Calculations on the (11-20) face of trigonal Sr2CaAg3 (P-3m1, trigonal) (film thickness 8.0 Å) with HSE06 (remark: doubtful: it includes the strain energy of another functional's geometry) yield a surface formation energy of 0.51 J/m2.

With PBEsol+DMFT, we obtain for the (100) surface of RuNbO4 (P-421m) (9.6 Å film) a largest long-lived d-shell local moment in the paramagnetic state of 0.588 μB and a max. instantaneous d moment of 1.477 μB.